compound; symmetry; case; functional; remark; result
SiClI* → SiCl* + I* on the Si-terminated tetragonal WSi2(112) surface; -; -; rev-vdW-DF2; the saddle is mainly another motion than the bond's breaking; "Si-I bond length in the transition state (breaking bond) 2.62 angstrom; imaginary frequency of the transition state (magnitude, rigid slab) 17 1/cm; q_Bader(ads) at the TS -0.26 e; zero-point vibrational energy correction to the forward reaction barrier -0.01 eV"
gas-phase negative ion formation via e⁻ + SO2Br2 → SO2Br⁻ + Br; -; -; CCSD(T)//ωB97X-D3(BJ); not checked against measurements; thermodynamic threshold energy at 0 K -2.37 eV
ferroelectric LiTaO3; R3c; Mg on Li's site; DD-RSH-CAM; this method missed its lab check on levels; "E_ZPL (hole capture, initial charge 0) 6.17 eV; Franck-Condon shift dFC for capture of a hole by a center of charge 0 0.85 eV; average phonon energy for hole capture in charge state 0 97 meV; lower bound on the electron–phonon coupling strength (Huang–Rhys S) for hole capture at defect charge 0 8.8; classical hole capture barrier from the configuration coordinate diagram (initial charge 0) 8.28 eV; photoluminescence peak energy for radiative recombination of a valence-band hole with the defect in charge state 0 5.32 eV"
bare Si(100)-p(2×2) surface with asymmetric dimers; -; one impact of a neutral 25 eV He atom, incident along the normal, on a line that passes 1.79 Å from Si at the top and 0.84 Å from Si 1.4 Å below the top, slab at 0 K, at the moment of the greatest force on the projectile; RPBE on r²SCAN geometries; "not checked against measurements; one trajectory, not a mean"; relative potential energy (reference: substrate at rest, projectile far from the surface) 17.19 eV
clean Si(001)-2×1 at an in-plane strain of −1.5%; -; neutral Sb atom on Si's site, A = 2.29 nm² per surface cell; HSE06-D3(BJ)//r²SCAN+rVV10; "r2SCAN+rVV10 missed its lab check; its electronic state is in doubt; may include the trapping of the dopant's carrier"; "segregation energy from layer 9 to the surface layer, negative if favorable -1.68 eV; ΔE(9→2), negative when favorable -0.48 eV; segregation energy to the 3rd atomic layer from the 9th, between the dimer rows (negative = energetically favored) -0.32 eV; E_seg, 9th → 3rd layer, under a dimer row (negative if favorable) -0.13 eV; energy change on moving the atom from the ninth to the fourth layer, between dimer rows -0.32 eV; E_seg, 9th → 4th layer, under a dimer row (negative if favorable) -0.21 eV"
gaseous Nb(OEt)4⁺; -; singlet, cation of: tetraethoxoniobium; ωB97X-D3(BJ); -; ZPVE 7.720 eV
a-InGaO (In:Ga = 2:1); -; "Ga atom (neighbours O at 1.84, 1.85 and 1.87 Å; nearest metal Ga at 3.07 Å; 1.89 Å from the defect) with the most spin in its sphere at an O vacancy (charge +1; the missing O was bonded to 2 In and 2 Ga; nearest metals Ga at 1.8 Å, Ga at 1.9 Å, In at 2.6 Å, In at 2.9 Å and Ga at 3.4 Å)"; r2SCAN; "not checked against measurements; a learned potential made the glass; this method's Ga and In couplings were 30 to 70% too small in two measured radicals; the isotropic part lacks core polarization; this form is never the stable one in HSE06"; "Ga-69 isotropic HFCC 1606 MHz; principal value of A(⁶⁹Ga) with the smallest magnitude 1540 MHz; intermediate-magnitude principal component of the gallium-69 hyperfine interaction 1543 MHz; largest-magnitude principal value of the ⁶⁹Ga hyperfine tensor 1735 MHz"
the gas-phase dissociative electron attachment e⁻ + MoS → Mo⁻ + S; -; -; ωB97M-V//ωB97X-D3(BJ); not checked against measurements; thermodynamic threshold energy at 0 K 3.03 eV
adlayer of (CH3)3CN on the Al-terminated (110) surface of Al3Ta; -; in-plane cell area 1.86 nm²; r²SCAN+rVV10//rev-vdW-DF2; "not checked against measurements; lies above a mixture of thinner and denser layers in rev-vdW-DF2"; average formation energy ΔE_form per adsorbed species at 3.8 adsorbates/nm², with gaseous CH4, NH3 and H2 as references 2.47 eV
the gas-phase reaction AlMe(OH)2 → AlMe(OH) + OH; -; -; a collision-limit estimate on CCSD(T)//PBE0-D3(BJ); not checked against measurements; "common logarithm of an upper bound on the high-pressure-limit rate constant in s⁻¹ at 200 °C -41.9; common logarithm of an upper bound on the high-pressure-limit rate constant in s⁻¹ at 300 °C -31.4; common logarithm of an upper bound on the high-pressure-limit rate constant in s⁻¹ at 400 °C -24.1"
O_Ir defect 0.6 Å beneath the Si-terminated (011) surface of IrSi; -; indexed with b < a < c, O off-site after relaxation; r²SCAN+rVV10 on rescaled rev-vdW-DF2 geometries; the same calculation in rev-vdW-DF2 missed its lab check on pure metals; "substitutional formation energy E_f (μ_O from gaseous H2O minus H2, μ_Ir from bulk solid Ir) 0.63 eV; energy of segregation from the corresponding site 3.5 Å deep to this site (negative if favorable) -1.33 eV"
adlayer of CuCp on Cu(111); -; in-plane cell area 0.9 nm²; rev-vdW-DF2; "not checked against measurements; lies above a mixture of thinner and denser layers in rev-vdW-DF2"; average formation energy per adsorbate with respect to solid Cu, CH4 gas and H2 gas, 2.2 adsorbates/nm² 5.78 eV
B-Ta2O5; C2/c, no. 15; iridium on the tantalum site (Ir(Ta)); HSE06; "a charge may not be stable; the carriers may be the host's own"; maximum stable charge state 4 e
lone potassium adatom on suspended monolayer graphene with a subnanometre pore of one missing C6 ring, its 6 rim atoms replaced by oxygen; -; at the site where it adsorbs; r²SCAN+rVV10; the spin state depends on the k-mesh; "local magnetic moment on the K atom from Hirshfeld partitioning 0.00 μB; net magnetic moment (spin) 0.67 μB"
wurtzite ZnO; P63mc, no. 186; phosphorus on the oxygen site (P(O)), charge 0, spin 1/2, about C1 symmetry, nucleus: O with 4 Zn at 1.96 to 1.99 Å, 3.29 Å from the atom with the most spin; DD-PBE0 on HSE06 geometries; -; "a_iso(¹⁷O) -11.9 MHz; ¹⁷O axial hyperfine parameter b with A∥ = a + 2b -5.20 MHz; ¹⁷O quadrupole coupling constant -0.60 MHz; Voronoi spin population of the atom 0.030 electrons"
MgAlSi; Pnma; -; RPBE; -; "a-axis lattice constant 6.6454 angstrom; b-axis lattice constant 4.0716 angstrom; cell parameter along the c axis 8.1125 angstrom"